Q: What does r2SCAN give for AuPt (#187) ((0001) plane strained biaxially by +2.25%) (remark: doubtful)?
A: The electronic density of states near the Fermi level (within about 0.2 eV) is 0.520 states/eV per atom and the strain energy is 14.45 meV/atom.

Task: estimate the r2SCAN result for Nb (Fm-3m).
Answer: electronic density of states near the Fermi level (within about 0.2 eV) 1.345 states/eV per atom and average Fermi velocity 5.376 10⁵ m/s

Q: What does PBEsol give for TaTiGeSi₃ (#5) (P = 3 GPa)?
A: The electronic density of states near the Fermi level (within about 0.2 eV) is 0.253 states/eV per atom.

Q: What does PBE give for PbSrP (#187) (P = 6 GPa)?
A: The electronic density of states near the Fermi level (within about 0.2 eV) is 0.382 states/eV per atom and the average Fermi velocity is 6.250 10⁵ m/s.

Task: estimate the r2SCAN result for Sn₂Ir (#225).
Answer: electronic density of states near the Fermi level (within about 0.2 eV) 0.401 states/eV per atom and average Fermi velocity 8.103 10⁵ m/s

Task: estimate the RPBE result for V₂F (#69).
Answer: electronic density of states near the Fermi level (within about 0.2 eV) 0.804 states/eV per atom and average Fermi velocity 3.029 10⁵ m/s

Task: estimate the PBEsol result for Zn₆PAs₃ (#166) (remark: doubtful).
Answer: electronic density of states near the Fermi level (within about 0.2 eV) 0.192 states/eV per atom

Q: What does WC give for SnHgAu₆ (#166)?
A: The electronic density of states near the Fermi level (within about 0.2 eV) is 0.282 states/eV per atom.

Task: estimate the WC result for Sr2TiNbO6 (P4/mmm) (+1.6% biaxial strain in the (100) plane).
Answer: electronic density of states near the Fermi level (within about 0.2 eV) 0.205 states/eV per atom

Q: What does PBE give for Zr₃N (#182) (lattice parameters set to Zr₃C values)?
A: The electronic density of states near the Fermi level (within about 0.2 eV) is 0.631 states/eV per atom.

Task: estimate the LDA result for NbZr₂Ta₃N₃ (#8) ((001) plane strained biaxially by +1.5%).
Answer: electronic density of states near the Fermi level (within about 0.2 eV) 0.354 states/eV per atom

Q: What does PBE give for tetragonal dimolybdenum nitride?
A: The electronic density of states near the Fermi level (within about 0.2 eV) is 0.662 states/eV per atom.